{"compound": "GeVMoO6", "space_group": "Pc", "method": "HSE06 hybrid DFT", "electronic permittivity": 7.47, "refractive index": 2.73, "birefringence": 0.159, "reflectance below the gap": 0.216, "electronic polarisability [Å³ per formula unit]": 15.0}
{"compound": "Cs2MnV2O6Br2", "space_group": "Cmm2", "method": "r2SCAN+U and HSE06", "electronic permittivity": 3.20, "ionic permittivity": 9.80, "refractive index": 1.79, "birefringence": 0.085, "reflectance below the gap": 0.080, "electronic polarisability [Å³ per formula unit]": 29.2}
{"compound": "NiCr2O4", "space_group": "Ima2", "method": "r2SCAN+U and HSE06", "electronic permittivity": 4.68, "ionic permittivity": 4.70, "refractive index": 2.16, "birefringence": 0.042, "reflectance below the gap": 0.135, "electronic polarisability [Å³ per formula unit]": 9.50}
{"compound": "Th2N2Te", "space_group": "I4/mmm", "method": "HSE06 hybrid DFT", "electronic permittivity": 8.14, "refractive index": 2.85, "birefringence": 0.233, "reflectance below the gap": 0.231, "electronic polarisability [Å³ per formula unit]": 18.7}
{"compound": "AlZn2AgO4", "space_group": "I-42m", "method": "HSE06 hybrid DFT", "electronic permittivity": 3.70, "refractive index": 1.92, "birefringence": 0.034, "reflectance below the gap": 0.100, "electronic polarisability [Å³ per formula unit]": 11.0}
{"compound": "BaAl(BO3)F2", "space_group": "P-62c", "method": "HSE06 hybrid DFT", "electronic permittivity": 2.60, "refractive index": 1.61, "birefringence": 0.038, "reflectance below the gap": 0.055, "electronic polarisability [Å³ per formula unit]": 8.06}
{"compound": "SnCa3S4", "space_group": "P4/mmm", "method": "HSE06 hybrid DFT", "electronic permittivity": 8.40, "refractive index": 2.90, "birefringence": 0.739, "reflectance below the gap": 0.237, "electronic polarisability [Å³ per formula unit]": 32.0}
{"compound": "perovskite strontium germanate", "method": "HSE06 hybrid DFT", "electronic permittivity": 4.00, "refractive index": 2.00, "birefringence": 0.000, "reflectance below the gap": 0.111, "electronic polarisability [Å³ per formula unit]": 6.57}
{"compound": "FeRb3O3", "space_group": "C2/m", "method": "HSE06 hybrid DFT", "electronic permittivity": 2.99, "refractive index": 1.73, "birefringence": 0.131, "reflectance below the gap": 0.071, "electronic polarisability [Å³ per formula unit]": 13.5}
{"compound": "FeSr4SbO8", "space_group": "Cmmm", "method": "HSE06 hybrid DFT", "electronic permittivity": 3.78, "refractive index": 1.94, "birefringence": 0.031, "reflectance below the gap": 0.103, "electronic polarisability [Å³ per formula unit]": 22.7}
{"compound": "TaLu3O7", "space_group": "C2221", "method": "HSE06 hybrid DFT", "electronic permittivity": 4.01, "refractive index": 2.00, "birefringence": 0.047, "reflectance below the gap": 0.111, "electronic polarisability [Å³ per formula unit]": 16.8}
{"compound": "HfCaGeO5", "space_group": "C2/c", "method": "r2SCAN meta-GGA", "remark": "has imaginary modes", "electronic permittivity": 3.53, "ionic permittivity": 18.0, "refractive index": 1.88, "birefringence": 0.060, "reflectance below the gap": 0.093, "electronic polarisability [Å³ per formula unit]": 11.6}